An In atom (neighbours O at 2.16, 2.20, 2.21 and 2.21 Å; nearest metal Zn at 3.07 Å; 1.97 Å from the defect) with the most spin in its sphere at an O vacancy (charge +1; the missing O was bonded to 3 In and 1 Zn; nearest metals In at 2.0 Å, Zn at 2.1 Å, In at 2.2 Å, In at 2.6 Å and Zn at 3.6 Å) in amorphous In-Ga-Zn oxide (In:Ga:Zn = 2:1:2) was studied in LAK on r²SCAN geometries (remark: not checked against measurements; a learned potential made the glass; the isotropic part lacks core polarization; this form is never the stable one in HSE06), where its a_iso(¹¹⁵In) equals 3584 MHz, its ¹¹⁵In A-tensor principal value (smallest by absolute value) equals 3489 MHz, its ¹¹⁵In hyperfine coupling tensor principal component (intermediate in magnitude) equals 3490 MHz and its strongest principal hyperfine coupling to the indium-115 nucleus equals 3774 MHz. the gas-phase abstraction Ru(CH3)Cp(CO)2 + H → Ru(CH2)Cp(CO)2 + H2 was studied in PW6B95-D3(BJ)//ωB97X-D3(BJ) (remark: the same calculation in ωB97M-V missed its lab check on activation energies), where its activation enthalpy ΔH‡ at 298 K for the doublet pathway from isolated reactants equals 16.8 kJ mol⁻¹. A Mg atom (bonded to 6 C, and to 2 O of the surface) of intact adsorbed MgCp2 on hydroxylated m-HfO2(-111) with terminal and bridging OH coverages of 2.3 and 2.3 nm⁻² (coverage 0.76 per nm²) was studied in PBEsol ΔSCF on r²SCAN+rVV10 geometries (remark: its lab check passed, but had no case like this; partly dissociated, with a bond stretched by over 18%; its calibration, in a metal, may not carry over), where its Mg 2p3/2 core-electron binding energy (CEBE) from the adsorbate-free substrate's vacuum level on a scale anchored to one measured line equals 55.17 eV. Within r²SCAN ΔSCF on r²SCAN+rVV10 geometries, a C atom (in C6H18N3Si; bonded to 3 H and N; one of 6 alike) of reacted SiH(NMe2)3 (split into C6H18N3Si (on Co) and H (on Co)) on bare Co(0001) surface (coverage 1.19 per nm²) (remark: not checked against measurements; other products may be lower) is found to have an initial-state part of the C 1s shift (relative to C bonded to 3 H and N in gaseous SiH(NMe2)3, after adding the adsorbate-free surface's work function) of 1.70 eV.